First-principles data

Al₃GaSb₃As in #25, (100)-plane biaxial strain: -1.5% / hybrid DFT (HSE06) / cell volume per atom: 27.0 Å3/atom
Al₂NP in #26 / DFT (r2SCAN) / cell volume per atom: 14.7 Å3/atom